ωB97X-D3(BJ) predicts that gaseous CuCl(py) (name: chloro(pyridine)copper) has a Cu Hirshfeld charge of 0.25 e, a Cl Hirshfeld charge of -0.48 e and a Hirshfeld charge on the pyridine ligand of 0.23 e.
ωB97X-D3(BJ) gives gaseous Cu(acac)(CNMe)⁻ (doublet, anion of: (acetylacetonato)(methyl isocyanide)copper) (remark: the ion is at best metastable) a Cu Hirshfeld charge of 0.26 e, a Hirshfeld partial charge on the acetylacetonate (acac) group of -0.64 e, a Hirshfeld charge on the methyl isocyanide ligand of -0.62 e, a Hirshfeld spin density on Cu of 0.16, a Hirshfeld spin population on the acetylacetonato ligand of 0.02 and a Hirshfeld spin population on the methyl isocyanide ligand of 0.83.
ωB97X-D3(BJ) predicts that gaseous CuCp(CNMe)⁺ (doublet, cation of: (cyclopentadienyl)(methyl isocyanide)copper) has a Cu Hirshfeld charge of 0.47 e, a charge on the Cp moiety from Hirshfeld population analysis of 0.26 e, a Hirshfeld charge on the methyl isocyanide ligand of 0.27 e, a Hirshfeld spin density on Cu of 0.21, a cyclopentadienyl ligand spin population from Hirshfeld analysis of 0.77 and a Hirshfeld spin population on the methyl isocyanide ligand of 0.02.
ωB97X-D3(BJ) gives gaseous CuCl(OH2) (name: aquachlorocopper) a Cu Hirshfeld charge of 0.27 e, a Cl Hirshfeld charge of -0.47 e and a Hirshfeld charge on the aqua ligand of 0.20 e.
ωB97X-D3(BJ) gives gaseous CuHCl⁻ (singlet, anion of: chlorohydridocopper) a Cu Hirshfeld charge of -0.09 e, a H Hirshfeld charge of -0.33 e and a Cl Hirshfeld charge of -0.59 e.
ωB97X-D3(BJ) gives gaseous CuMe2⁻ (singlet, anion of: dimethylcopper) a Cu Hirshfeld charge of 0.10 e and a stockholder (Hirshfeld) charge on each methyl ligand of -0.55 e.
ωB97X-D3(BJ) gives gaseous Cu(hfac)(vtms)⁺ (doublet, cation of: (hexafluoroacetylacetonato)(vinyltrimethylsilane)copper) a Cu Hirshfeld charge of 0.72 e, a Hirshfeld charge on the hexafluoroacetylacetonato ligand of -0.15 e, a Hirshfeld charge on the vinyltrimethylsilane ligand of 0.43 e, a Hirshfeld spin density on Cu of 0.64, a Hirshfeld spin population on the hexafluoroacetylacetonato ligand of 0.26 and a Hirshfeld spin population on the vinyltrimethylsilane ligand of 0.10.
ωB97X-D3(BJ) gives gaseous CuCl(C2H4)⁻ (doublet, anion of: chloro(ethylene)copper) a Cu Hirshfeld charge of 0.15 e, a Cl Hirshfeld charge of -0.57 e, a q_Hirshfeld(C2H4) of -0.58 e, a Hirshfeld spin density on Cu of 0.16, a Hirshfeld spin density on Cl of 0.01 and a Hirshfeld spin population on the ethylene ligand of 0.83.